{"formula": "TaNiB2", "case": "(001) film, film thickness ~8 Å", "xc": "PBEsol", "DOS near E_F (about ±0.2 eV) [states/eV per atom]": 0.547}
{"formula": "tetragonal NiAgIn4(100)", "sg": "I422", "case": "13.6 Å thick", "xc": "PBE", "DOS near E_F (about ±0.2 eV) [states/eV per atom]": 0.486}
{"formula": "LiNiP", "case": "(100) film, slab thickness of about 8 Å, indexed in the ordered cell, Li atoms nearest the surface replaced with Cd", "xc": "PBE", "DOS near E_F (about ±0.2 eV) [states/eV per atom]": 0.657}
{"formula": "trigonal AuCuSn2", "sg": "P-3m1", "xc": "PBE+D3", "DOS near E_F (about ±0.2 eV) [states/eV per atom]": 0.320, "Fermi-surface average of v_F [10⁵ m/s]": 11.41}
{"formula": "BaAgNiP2", "sg": "I-4m2", "xc": "LDA", "DOS near E_F (about ±0.2 eV) [states/eV per atom]": 0.625, "G_VRH [GPa]": 34.44, "Hill-averaged Young's modulus [GPa]": 88.58, "elastic stiffness c11 [GPa]": 151.1, "elastic stiffness c12 [GPa]": 58.22, "elastic stiffness c13 [GPa]": 60.47}
{"formula": "B20 NiSi", "sg": "P213", "case": "(110) surface, 9.5 Å film", "xc": "PBEsol", "DOS near E_F (about ±0.2 eV) [states/eV per atom]": 0.406}
{"formula": "monoclinic BiSb3Te6", "sg": "Cm", "xc": "PBE+D3(BJ)", "remark": "doubtful", "DOS near E_F (about ±0.2 eV) [states/eV per atom]": 0.053}
{"formula": "cadmium(II) oxide", "case": "(110) film, roughly 8 Å in thickness, outermost Cd sites occupied by Hg", "xc": "r²SCAN+D3(BJ)", "remark": "doubtful", "DOS near E_F (about ±0.2 eV) [states/eV per atom]": 0.239}